DFT results

With r2SCAN, we obtain for CaBe2Ge2-type LaNi2As2(112) (slab: large) a meta-GGA (r2SCAN) adsorption energy for *H of -0.38 eV, a meta-GGA (r2SCAN) adsorption energy for *Cl of -1.96 eV and an E_ads(H) − E_ads(Cl) (r2SCAN) of 1.58 eV.
Calculations on OsSe2 in Pnnm with r2SCAN yield a B0 of 155 GPa.